We ran AM05 on Y2TiMoO8 in I-4 and found that its volume is 12 Å³ per atom.
When monoclinic La4Se3SCl4 in Pm is calculated with r2SCAN+D3(BJ), the theoretical band gap is 1.8 eV.
We ran PET-OMat-S (machine-learned potential) on tetragonal Ti3Mo2Co in P4/mmm and found that its elastic constant C44 is 22.48 GPa, its Poisson's ratio (Hill average) is 0.412, its longitudinal speed of sound in a polycrystal is 5.344 km/s, its transverse speed of sound in a polycrystal is 2.067 km/s and its elastic Debye temperature is 283.3 K.
We ran MS1 on BaPbF2Br2 in P4mm and found that its theoretical band gap is 3.6 eV.